DFT results

Crystal & Space group & Case & Method & Result \\
\hline
SnPbSi$_{3}$Ge$_{5}$ & P1 & - & HSE06@PBE & calculated bandgap energy 0.72 eV \\
AuAg & R-3m & (11-20) surface plane, 8.8 Å thick film & SevenNet-0 (machine-learned potential) & surface energy per unit area 0.87 J/m2 \\
LaNbO4 & I41/a & (001) surface, 11.5 Å film & DFT (PBEsol) & electron affinity χ 3.02 eV \\
Li$_{2}$O & R-3m & $\mathrm{N_{O}}$, biaxial ε$_{∥}$ = +2% on (111), 12.5% N & r2SCAN meta-GGA & unit-cell parameter a 3.291 Å; cell parameter along the c axis 7.983 Å; mean dopant-site bond length (CN = 8) 2.050 Å; relative variation of the volume per atom 1.971 % \\